Computed values

* silicon (100) (clean p(2×2) buckled-dimer starting surface, added chlorine coverage 10.2 nm⁻²), one impact of a neutral 15 eV Ar atom, incident along the normal, aimed at a point 0.1 Å from the middle of the widest gap between the top atoms, trajectory axis 0.29 Å from Cl sitting 1.1 Å below the top and 0.60 Å from Si sitting 3.0 Å below the top, slab temperature 0 K: RPBE on r2SCAN geometries (remark: not checked against measurements; one trajectory, not a mean) permanent energy change of the relaxed substrate and any sputtered or scattered species at rest, referenced to the unbombarded substrate and free projectile 2.70 eV